DFT results

ZnO, pair made of an Ag-on-Zn substitution and a Ga-on-Zn substitution, charge +1, spin 1/2, about C1 symmetry, nucleus: Zn with 4 O at 1.96 to 1.99 Å, 3.07 Å from the atom with the most spin
functional: PBEsol on HSE06 geometries
⁶⁷Zn quadrupolar coupling constant C_Q: -6.43 MHz
spin-up minus spin-down electron count in the atom's Voronoi cell: 0.010 electrons